First-principles data

PBEsol run on Br2ClCs3 (space group Cmcm) finished: CBM effective mass = 0.38 m_0